monoclinic Pb₂CdTeO₆ (space group C2/c) / r²SCAN / electrons per atom (filled shells, Pb 6s) 1.9 / band centre from the valence band top (filled shells, Pb 6s) -5.37 eV / electrons per atom (filled shells, Pb 6p) 1.0 / band centre from the valence band top (filled shells, Pb 6p) -3.00 eV / electrons per atom (filled shells, Cd 4d) 9.9 / band centre from the valence band top (filled shells, Cd 4d) -6.87 eV